First-principles data

the gas-phase dissociative electron attachment e⁻ + PdCp(OH) → Pd(OH)⁻ + Cp
functional: ωB97M-V//ωB97X-D3(BJ)
remark: not checked against measurements; a ground state's spin is unsure
thermodynamic threshold energy at 0 K: 0.87 eV